Crystal & Symmetry & Case & Functional & Calculated bandgap energy [eV] & measured \\
\hline
AlNaCs2F6 & #225 & - & B3LYP & 9.08 & - \\
InGa3Te3Se & P3m1 & -1.5% biaxial strain in the (0001) plane & HSE06+D3 & 1.30 & - \\
ZnMoNb2 & #123 & - & HSE06 & 0.00 & - \\
PbSnS2 & Amm2 & - & WC & 0.49 & PbSnS2 (Pnma): optical gap = 1.05 eV \\
B4P2AsSb & #25 & at 10 GPa & AM05 & 0.52 & - \\
Al2Ga3In3As8 & #160 & on the lattice of In3Ga3Al2Sb8 & HSE06 & 0.00 & - \\
CaMg2Ag3 & P4/mmm & - & LDA & 0.00 & - \\
InLiS2 & #140 & - & LDA & 1.59 & InLiS2 (Pna21): band gap = 3.59 eV (298 K) \\